* BaCoO2 (P3121): PBEsol+DMFT at 600 K with no U on the anions photon energy at which an insulator's absorption reaches 5 per μm by DMFT 2.7 eV, absorption coefficient at 633 nm by DMFT 1.2 per μm, reflectance at 633 nm by DMFT 14 %, gap of the paramagnet in DMFT's optics 1.2 eV, solar absorptance of an insulator's 200 nm film by DMFT 23 %
* CaGeO3 perovskite (Pnma): HSE06 theoretical least direct gap 3.95 eV, theoretical band gap with spin-orbit coupling 3.87 eV
* tetragonal SiTe4Zn2 (#121): r2SCAN lattice thermal conductivity in its best direction at 300 K by the Boltzmann equation in r2SCAN 6.95 W/(m K)
* trigonal O6SrTeTi(0001) slab (#149): r2SCAN surface energy 0.92 J/m2
* Te3Se (C2/m): rev-vdW-DF2 volume 29.7 Å³/atom
* orthorhombic AlPSeZn (#25), temperature: 300, grain: 20: HSE06 lattice thermal conductivity in its best direction at 300 K by the Boltzmann equation in HSE06 23.77 W/(m K), mean lattice thermal conductivity with one isotope of each element at 300 K by the Boltzmann equation in HSE06 22.27 W/(m K), share of the heat-carrying phonons' scattering that is by four-phonon collisions at 300 K by the Boltzmann equation in HSE06 10.0 %, free path beyond which half of the heat is carried at 300 K by the Boltzmann equation in HSE06 222.1 nm, lattice thermal conductivity along a at 300 K by the Boltzmann equation in HSE06 23.77 W/(m K), lattice thermal conductivity along b at 300 K by the Boltzmann equation in HSE06 23.52 W/(m K)
* BiCuO2 (P21/m): HSE06+D3 theoretical band gap 1.92 eV
* tetragonal Al6MoTi(113) slab (#123): r2SCAN work function 4.26 eV